Formula  Space group  System  Method  Remark  Result
trigonal barium silicide  P-3m1, #164  -3% strain along [1-100], no Poisson relaxation  r2SCAN  -  density of states within about 0.2 eV of the Fermi level 0.285 states/eV per atom; mean Fermi velocity 5.865 10⁵ m/s; energy relative to the unstrained cell 9.569 meV/atom; uniaxial stress, positive in tension -4.088 GPa
cubic RuAu7  Fm-3m, #225  at the lattice parameters of RuIr7  HSE06  -  density of states within about 0.2 eV of the Fermi level 0.494 states/eV per atom; largest spin moment on one atom 0.001 μB
hexagonal MgBi2N  P6_3/mmc, #194  -  PBEsol  doubtful  density of states within about 0.2 eV of the Fermi level 0.398 states/eV per atom
rhombohedral GdHfN2  R-3m, #166  -  r2SCAN  -  density of states within about 0.2 eV of the Fermi level 0.241 states/eV per atom; mean Fermi velocity 7.967 10⁵ m/s; spin polarisation near the Fermi level -4.18 %; largest spin moment on one atom 6.788 μB